Q: What does G0W0@HSE06 with spin-orbit coupling give for silver indium telluride (P-4m2, tetragonal) (start: HSE06)?
A: The classification margin from one-shot GW is 0.75 eV and the E_inv (G0W0, negative for inverted bands) is 0.75 eV.

Q: What does r²SCAN+rVV10 give for ordered Cs1.5Rb0.5PbSn (Cc, monoclinic)?
A: The elastic shear modulus is 5 GPa and the modulus of elasticity is 13 GPa.

Task: estimate the r²SCAN, quasi-harmonic to first order result for GaAl2V3O12 (C2, monoclinic).
Answer: mean linear thermal expansion coefficient at 300 K from r2SCAN 13.1 10⁻⁶/K, r2SCAN average linear TEC in the range 300–1000 K 15.4 10⁻⁶/K, average Grüneisen parameter at 300 K (r2SCAN) 0.31 and r2SCAN thermal pressure coefficient at 300 K 0.56 MPa/K

Q: What does r²SCAN+DMFT at 600 K with a fixed double counting, paramagnetic give for chromium germanium carbide MAX phase (P63/mmc, hexagonal) (double counting: fixed, bands: r2scan, kelvin: 600)?
A: The energy gap from paramagnetic DMFT is 0.0 eV, the largest long-time local moment (z component, paramagnetic DMFT) is 0.56 Bohr magnetons and the largest single-axis instantaneous local moment from dynamical mean-field theory is 2.04 Bohr magnetons.
When Cr2GeC (Cr2AlC type, P63/mmc) is measured, the band gap is 0 eV (a metal, no gap).